Calculations on Cu₃PSb (space group No. 25) with PET-MAD-S 1.6 (machine-learned potential) (remark: doubtful: it relaxed to a cell whose proportions differ from the given one's by over 8%) yield a GH of 18.80 GPa and a Hill Young's modulus EH of 51.28 GPa.
Calculations on Ba₂HfO₄ (space group No. 139) with SCAN yield a calculated smallest direct gap of 3.984 eV.
Calculations on CdHg₂Se₃ (space group No. 8) with PBEsol yield a mass density of 7.235 g cm⁻³, a mean distance to the closest neighbouring atom of 2.645 Å, a lattice constant a of 7.502 Å, a unit-cell parameter b of 12.99 Å, a cell length c of 7.498 Å and a lattice angle β of the conventional cell of 109.5 degrees.
Calculations on ZrPbGeSiO₈ (space group No. 3) with PBEsol yield a directional harmonic mean hole mass ⟨1/mh*⟩⁻¹ of 1.296 m0.